Calculated properties

Task: estimate the r²SCAN result for the interstitial O2 molecule in In2O3 (amorphous) (charge -1, as a superoxide ion, with O bonded to In at 2.17 Å, In at 2.32 Å, and O bonded to In at 2.46 Å) (remark: a learned potential made the glass; in a larger cell the conduction band may take its electrons).
Answer: O-O bond length 1.322 Å, highest harmonic wavenumber of the defect's atoms, with the host held 1153 cm-1 and mean Bader charge of that O -0.40 e

Task: estimate the r²SCAN result for O_i in a-In-Ga-Zn-O (In:Ga:Zn = 4:2:3) (charge 0, as a peroxide ion, with O bonded to Ga at 1.92 Å, Zn at 2.08 Å, and O bonded to Zn at 1.94 Å, Zn at 1.99 Å) (remark: a learned potential made the glass).
Answer: O-O bond length 1.480 Å, highest harmonic wavenumber of the defect's atoms, with the host held 882 cm-1 and mean Bader charge of that O -0.72 e

Q: What does r²SCAN give for a self-trapped hole center in the peroxide configuration (q = +2) in a low-density (5.24 g/cm³) a-InGaZnO4 model (charge +2, as a peroxide ion, with O bonded to In at 2.13 Å, Zn at 2.16 Å, and O bonded to In at 2.09 Å, Zn at 2.10 Å) (remark: a learned potential made the glass; the holes would rather be in the valence band)?
A: The O-O bond length is 1.498 Å, the highest harmonic wavenumber of the defect's atoms, with the host held is 844 cm-1 and the mean Bader charge of that O is -0.69 e.

Q: What does r²SCAN give for O2 as a molecular interstitial in an amorphous oxide with cation composition Ga:Zn = 1:2 (in charge state 0, as molecular O2 with triplet spin and no metal–oxygen bonds) (remark: a learned potential made the glass)?
A: The O-O bond length is 1.208 Å, the highest harmonic wavenumber of the defect's atoms, with the host held is 1554 cm-1 and the mean Bader charge of that O is -0.06 e.